Simulation summary

monoclinic hafnium dioxide (P2<sub>1</sub>/c, #14), (N<sub>O</sub> + Ca<sub>Hf</sub>) complex, charge -2, spin 1/2, on the O site with 4 Hf at a mean 2.20 Å, about C1 symmetry, nucleus: O with 3 Hf at 2.04 to 2.17 Å, 2.77 Å from the atom with the most spin | r2SCAN on HSE06 geometries | quadrupole coupling eQVzz/h of ¹⁷O -0.58 MHz | net spin on the atom (in its Voronoi cell) 0.036 electrons
wurtzite gallium(III) nitride (P6<sub>3</sub>mc, #186), (Sn<sub>Ga</sub> + Fe<sub>Ga</sub>) complex, charge 0, spin 2, about Cs symmetry | HSE06 hybrid DFT | net spin on all the Fe atoms 3.64 electrons | net spin on all the Ga atoms 0.07 electrons | net spin on all the N atoms 0.29 electrons | net spin on all the Sn atoms 0.00 electrons
amorphous Na2Si2O5, reaction Na-O + NH3 → Na-NH2 + H-O of one molecule with one Na-O bond, at one 2.24 Å bond picked as typical, with the attacked Na bonded to 5 O, and the leaving O to 1 Si and 3 Na at angles of 86°, 116° and 120° to the bond | PBE0-D3(BJ) on r2SCAN+rVV10 geometries (remark: the same calculation in r2SCAN+rVV10 missed its lab check on reaction energies; a learned potential made the glass; other bonds change too; the search is unsure in glasses with a metal; the attacked bond doesn't fully break; includes a lasting rearrangement of the glass) | reaction energy (from the free gas and the empty glass, negative if favourable) 1.28 eV
sapphire (aluminium oxide), (O<sub>i</sub> + Si<sub>Al</sub>) complex, charge 0, spin 1/2, about C1 symmetry, nucleus: Al with 6 O at 1.83 to 2.06 Å, 2.31 Å from the atom with the most spin | DD-PBE0 on HSE06 geometries (remark: this charge is never the stable one; the isotropic part lacks core polarization) | isotropic ²⁷Al hyperfine coupling a -22.0 MHz | axial ²⁷Al hyperfine coupling b (A∥ = a + 2b) 0.83 MHz
homogeneous gas-phase protolytic reaction between BHCl<sub>2</sub> and H<sub>2</sub> producing BH<sub>2</sub>Cl and HCl | ωB97X-D3(BJ) | activation entropy at 298 K and 1 bar (from separated reactants, singlet path) -109.5 J/(mol K) | zero-point contribution to the activation enthalpy (from separated reactants, singlet path) 13.7 kJ/mol
rock-salt SrO with 8 Ba for Sr in 16 formula units, one quasi-random cell, stress-free, space group P1, pseudocubic axes a ≤ b ≤ c, single domain at 0 K and fixed strain | r2SCAN+rVV10 with PBEsol's Born charges and ε∞ (remark: not checked against measurements) | permittivity between fields of ±1 MV/cm (along a) 40.9 | polarization induced by 1 MV/cm (along a, in the stiffer sense) 3.50 μC/cm² | energy density stored at 1 MV/cm (along a, in the stiffer sense) 1.71 J/cm³ | polarization induced by 1 MV/cm (along a, in the softer sense) 3.57 μC/cm² | energy density stored at 1 MV/cm (along a, in the softer sense) 1.75 J/cm³
reaction Ru(cymene)(tmm)* → Ru(cyclo[C(CH(CH3)2)CHCHC(CH2)CHCH])(tmm)* + H* on Ru(0001), cymene: p-cymene, tmm: trimethylenemethane | harmonic transition-state theory on RPBE//rev-vdW-DF2 (remark: an adsorbate's ring lies on the surface, and has nearly left its metal) | log10 of the backward rate constant in s⁻¹ (300 °C, per site at unit coverages) -10.6
reaction (Cp)* → cyclo[CCHCHCHCH]* + H* on Ni-terminated δ-Ni2Si(100) (axes b < a < c) precovered with 15.3 Si per nm², 1.05 nm² cell | r2SCAN+rVV10//rev-vdW-DF2 (remark: the same calculation in rev-vdW-DF2 missed its lab check on clean surfaces' barriers; the barrier may be too high, as the path starts above the reactants' lowest state) | reverse activation barrier from the separately adsorbed products 1.50 eV | energy of the transition state less that on the clean surface, both relative to the gas 1.44 eV
lone Si ad-atom directly on InAs(110), with no layer in between | r2SCAN+rVV10 (remark: a lower site may have been missed; the adatom is metastable, as it's lower once it enters or rearranges the surface) | distance to the nearest As atom (at its lowest site) 2.49 Å | height above the clean surface's outermost atom (at its lowest site) -0.14 Å | Bader charge (at its lowest site) 0.35 e | magnitude of its Hirshfeld spin moment (at its lowest site) 0.00 μB
monoclinic zirconium oxide (P2<sub>1</sub>/c, #14), (Y<sub>Zr</sub> + Ta<sub>Zr</sub>) complex, charge -1, spin 1/2, about C1 symmetry, nucleus: Y with 7 O at 2.18 to 2.37 Å, part of the defect, 3.34 Å from the atom with the most spin | HSE06 hybrid DFT (remark: hardly checked against measurements for such a metal; the isotropic part lacks core polarization) | principal ⁸⁹Y hyperfine value (smallest in size) -0.97 MHz | principal ⁸⁹Y hyperfine value (middle in size) -1.07 MHz | principal ⁸⁹Y hyperfine value (largest in size) -1.49 MHz
amorphous InGaZnO4 with 6.9 OH per nm², band of the symmetric Si-Cl stretch of Cl bonded to Si (mixed with the skeletal bend at Si bonded to Cl, two O and Si; one mode per cell) at the reacting site after the step O-H* + O-Si(SiCl3)Cl2* → (O)2Si(SiCl3)Cl* + HCl (earlier: Si2Cl6 binds at O-H and loses Cl as HCl; SiCl3 = trichlorosilyl), 1.2 nm² cell | DFT (PBEsol) (remark: such values missed their lab check in r2SCAN+rVV10; one small patch, and a learned potential made the glass; another conformer than in r2SCAN+rVV10; the product may have lower forms; less sure, as it couples to atoms that were held) | harmonic wavenumber 413 cm-1
cubic In<sub>2</sub>O<sub>3</sub> (space group Ia-3) in which B replaces 3.12% of the In atoms (9.5×10²⁰ cm⁻³), periodic array of neutral dopants, site beside 6 O, at the undoped r2SCAN lattice, site symmetry 1, no spin-orbit coupling | LAK on r2SCAN geometries (remark: not checked against measurements; another form is close in energy, and other methods may prefer it) | shift on doping of the lowest level into which the valence band edge splits -0.169 eV | spectral weight of the lowest level into which the valence band edge splits 31 % | shift on doping of the second-lowest level into which the valence band edge splits 0.104 eV | spectral weight of the second-lowest level into which the valence band edge splits 42 %
zinc-blende InP (F-43m), P on In's site, charge +1, Td symmetry, local vibrational mode: the 3rd highest of 4, mostly of atoms other than the defect's P, in a phonon gap | r2SCAN meta-GGA (remark: the structure changed as it relaxed; the cell may be too small; less sure, as it changed much with one k-point) | share of the mode's kinetic energy (on a P 2.35 Å from the defect's P, the highest in share of 3 such) 0.25 | share of the mode's kinetic energy (on a P 2.35 Å from the defect's P, the 2nd highest in share of 3 such) 0.22 | share of the mode's kinetic energy (on a P 2.35 Å from the defect's P, the 3rd highest in share of 3 such) 0.22 | share of the mode's kinetic energy (on a P 2.36 Å from the defect's P) 0.21
aqueous Si(OSiH<sub>3</sub>)(OH)<sub>2</sub>-OSiH<sub>3</sub> + HF<sub>2</sub>⁻ reaction (Si–O cleavage, SiO<sub>2</sub> cluster model), no further explicit waters, etchant at 1 mol/L, associative path | LC-ωPBE-D3(BJ)/SMD//B3LYP-D4 (remark: this method missed its lab check; with so few waters the barrier may be far off) | Gibbs energy barrier at 25 °C (largest rise from the reactants or any minimum reached first) 41.3 kJ/mol | log10 of the Eyring rate per bond in s⁻¹ (25 °C, 1 mol/L of etchant) 5.6
decomposition of adsorbed Ir(CH<sub>2</sub>CHCH<sub>2</sub>)(CO)<sub>3</sub> to adsorbed Ir(CH<sub>2</sub>CHCH<sub>2</sub>)(CO)<sub>2</sub> and adsorbed CO on Ir(211) with 7.7 preadsorbed O atoms per nm², 1.82 nm² cell | rev-vdW-DF2 (remark: this method missed its lab check on clean surfaces' barriers; an adsorbed state may be short-lived; it may split as it lands) | activation barrier from the adsorbed reactant 0.02 eV
ZrC (zirconium monocarbide) (Fm-3m, #225), Nb diffusion via vacancies, on Zr's site, paired with a vacancy of Zr, rich limits set by the pure elements or spontaneous vacancies, ignoring other compounds | optB86b-vdW on r2SCAN geometries (remark: the same calculation in r2SCAN missed its lab check; a lower path may be missing; may be too low, as another hop didn't converge; diffusion in real samples may be far faster) | activation energy of diffusion with equilibrium vacancies (Zr-rich) 12.63 eV | activation energy of diffusion with equilibrium vacancies (C-rich) 11.45 eV
amorphous 2:1:1 indium-gallium-zinc oxide, In atom (with a share of the trapped electrons; neighbours O at 2.13, 2.15 and 2.16 Å; nearest metal Ga at 2.64 Å; 1.73 Å from the defect) at an O vacancy with one H 2.3 Å away (charge -1; as H on metal; the missing O was bonded to 1 In and 2 Ga; the metals nearest to the vacant site are Ga at 1.7 Å, In at 1.7 Å, Ga at 2.2 Å, Zn at 3.2 Å and In at 3.2 Å) | HSE06 ΔSCF on r2SCAN geometries (remark: not checked against measurements; a learned potential made the glass; it may ionize in a larger cell; metals trap two of the electrons, and in HSE06 such forms are almost never as stable as charge +1; without the cell's charged background, about 0.2 eV higher per unit of positive charge) | core-level In 3d binding-energy shift (relative to its element's mean in the defect-free film) -0.50 eV
CoCp(CO)2 adsorbed on Co/Si-terminated CoSi(100) precovered with 15.4 H per nm², 1.56 nm² cell | rev-vdW-DF2 | shortest bond from adsorbate Co to surface Si 2.44 Å | shortest bond from adsorbate Co to surface Co 2.64 Å | shortest bond from adsorbate C to surface Co 1.81 Å | longest Co-C bond length within the adsorbate 2.15 Å | longest C-C bond length within the adsorbate 1.45 Å | longest C-O bond length within the adsorbate 1.19 Å
zinc-blende SiGe, interstitial vanadium atom, an ordered alloy, charge +2, spin 3/2, about Td symmetry, nucleus: V with 4 Si at 2.51 Å and 6 Ge at 2.81 to 2.82 Å, part of the defect and with the most spin | HSE06 hybrid DFT | net spin on the atom (in its Voronoi cell) 2.487 electrons | net s spin on the atom (in its PAW sphere) 0.020 electrons | net p spin on the atom (in its PAW sphere) 0.022 electrons | net d spin on the atom (in its PAW sphere) 2.257 electrons
Cl loss from SiH<sub>3</sub>Cl* to give SiH<sub>3</sub>* and Cl* on the Si-terminated (111) facet of NiSi<sub>2</sub> already carrying 15.6 Ni adatoms per nm², 1.15 nm² cell | RPBE//rev-vdW-DF2 (remark: it binds differently on the clean surface) | energy of the transition state less that on the clean surface, both relative to the gas -1.44 eV
Sb-for-S substitution in a freestanding 1T-phase PtS<sub>2</sub> monolayer | HSE06 hybrid DFT (remark: such values missed their lab check) | transition level above valence band (+1/0) 0.34 eV | transition level below conduction band (+1/0) 2.35 eV | transition level relative to the vacuum level (+1/0) -6.67 eV | transition level above valence band (0/-1) 1.21 eV | transition level below conduction band (0/-1) 1.47 eV | transition level relative to the vacuum level (0/-1) -5.80 eV
Al vacancy near the interface of Si<sub>3</sub>N<sub>4</sub> on polar Al<sub>0.25</sub>Ga<sub>0.75</sub>N surfaces, 3.9 Å into the Al0.25Ga0.75N from interface 2, the N face, (000-1), of Al0.25Ga0.75N against Si3N4, at a site bonded to 4 N | r2SCAN meta-GGA (remark: one site in one model; a nearby site is lower; a lower state of another sort isn't counted; the defect moves or rebonds away from this site; not converged with the cell's size; the same calculation in HSE06 missed its lab check) | effective correlation energy U (charge -2) 0.29 eV
BN (boron nitride), recoiling B atom, hexagonal BN structure, bonded to 3 N, 192-atom cell at 0 K, at r2SCAN+rVV10's lattice, kicked about 3° off [11-20], 33° from pointing at a bonded neighbour, on a line that passes 0.1 Å from the B atom 2.5 Å ahead, one trajectory after a recoil of 81 eV | RPBE on r2SCAN geometries (remark: not checked against measurements) | potential energy over the perfect crystal's (at the trajectory's highest frame) 55.48 eV
Pd (palladium) (Fm-3m, #225), F hopping between interstitial positions | PBEsol + harmonic transition-state theory on rescaled r2SCAN geometries and vibrations (remark: not checked against measurements; run without spin, though r2SCAN would give the crystal moments; most of the impurity would be trapped at vacancies, so a measured diffusivity would be lower) | log10 of the diffusivity in m²/s (100 °C) -10.5 | log10 of the diffusivity in m²/s (400 °C) -8.5 | log10 of the diffusivity in m²/s (800 °C) -7.6 | activation energy of diffusion (Arrhenius slope at 400 °C) 0.33 eV | log10 of the diffusion prefactor D0 in m²/s (400 °C) -6.0
4-atom rhenium cluster supported on bare β-Si<sub>3</sub>N<sub>4</sub>(0001), unreacted with the surface | r2SCAN+rVV10 (remark: this method missed its lab check; the surface is metastable, as it has a lower form; the flat form isn't level) | energy of the heaped or upright form less the flat-lying form -0.94 eV
aqueous cleavage of the Si-P bond of SiH2(OH)-PH2 (a cluster model of phosphorus-doped silicon) by acid hydrolysis with H3O⁺, 3 further explicit waters, etchant at 1 mol/L, direct path with no adduct | ωB97M-V/SMD//B3LYP-D4 (remark: this method missed its lab check; no saddle was found, so a constrained structure stands in for it; probably too high, as the hydronium must stay beside the bond) | Gibbs energy of the second transition state relative to the separated reactants (Si-O forms, Si-P breaks and H transfer, 25 °C) 63.8 kJ/mol
2H-MoSe<sub>2</sub> (P63/mmc) substitutionally doped with sulfur to 6.7×10²⁰ cm⁻³ (2.08% of the selenium sites), bulk layered crystal, periodic array of neutral dopants, at the undoped r2SCAN+rVV10 lattice, no spin-orbit coupling | LAK on r2SCAN+rVV10 geometries (remark: not checked against measurements) | band velocity relative to the undoped band's (corrected for the array's band folding, conduction band, at the level that one electron per dopant would reach) 0.99 | spectral weight kept by the unfolded band (conduction band, at the level that one electron per dopant would reach) 100 % | share of the band on S (conduction band, at the level that one electron per dopant would reach) 0.5 % | share of the band on the replaced atom before doping (conduction band, at the level that one electron per dopant would reach) 0.5 %
o-HfO<sub>2</sub>(100)/a-SiO<sub>2</sub> heterostructure, interstitial H (charge +1; 1.4 Å into the amorphous SiO2 from the interface; nearest its centre are H at 0.0 Å, O at 1.0 Å and O at 2.1 Å) in a stack | PBEsol on HSE06 geometries (remark: atoms' shifts narrowly missed their lab check; one small model of the interface) | initial-state Si 2p binding-energy shift caused by the defect (one atom 2.9 Å from the defect's centre) 0.60 eV | initial-state Si 2p binding-energy shift caused by the defect (one atom 3.0 Å from the defect's centre) 0.50 eV | initial-state O 1s binding-energy shift caused by the defect (one atom 3.0 Å from the defect's centre) 0.71 eV | initial-state Hf 4f binding-energy shift caused by the defect (one atom 3.0 Å from the defect's centre) 0.59 eV | initial-state O 1s binding-energy shift caused by the defect (one atom 3.1 Å from the defect's centre) 0.61 eV | initial-state O 1s binding-energy shift caused by the defect (mean over 2 atoms 3.2 Å from the defect's centre, the lower in value of 2 sorts there) 0.25 eV
transition state 1 of NH<sub>2</sub>O⁻ cleaving the Si-C bond between Si(OSiH<sub>3</sub>)(OH)<sub>2</sub> and CH<sub>3</sub> in an organosilicate low-k dielectric cluster model, in water, 3 further explicit waters, etchant at 1 mol/L, associative path; at this point: Si-O forms | B3LYP-D4/C-PCM | Si-C distance (bond to the leaving group) 1.864 Å | magnitude of the imaginary frequency 108 cm-1 | Si-O distance (forming bond) 2.286 Å | angle between the forming bond and the bond to the leaving group 82 degrees
cubic-phase TaN (100) surface, bare before adsorption, with 10.4 × 10¹⁴ O atoms/cm² adsorbed, reaction O(g) → O(surface), 0.77 nm² cell | RPBE//r2SCAN+rVV10 (remark: not checked against measurements; a lower structure may exist; a rebuilt layer, which a real surface needn't reach; r2SCAN+rVV10's magnetism here may be an artefact; the slab may be too thin; the starting surface has a lower form) | mean reaction energy (from zero up to this coverage) -6.87 eV
fluorinated monoclinic HfO2(-111), with 18.3 F per nm², reaction Hf* + 4 F* + 4 CH3SH(g) → Hf vacancy + Hf(SCH3)4(g) + 4 HF(g) at a top Hf atom (originally bonded to 6 F; already out on the surface, 6.3 Å from its lattice site), in a rebuilt form of the surface, 1.31 nm² cell | RPBE//r2SCAN+rVV10 (remark: r2SCAN+rVV10 missed its lab check on which materials etch; the surface has many rebuilt forms, and lower ones may exist; the surface is metastable, as it has a lower form) | overall reaction energy per atom removed 4.88 eV
amorphous oxide of Ga and Zn in the atomic ratio 1:5, O atom (bonded to 4 Zn; 3.39 Å from the defect) at an O vacancy (charge +2; the missing O was bonded to 1 Ga and 3 Zn; nearest metals Zn at 1.8 Å, Zn at 2.1 Å, Zn at 2.3 Å, Ga at 2.5 Å and Zn at 3.2 Å) | r2SCAN meta-GGA (remark: such values missed their lab check; a learned potential made the glass) | quadrupole coupling C_Q of ¹⁷O 1.53 MHz | field-gradient asymmetry η 0.32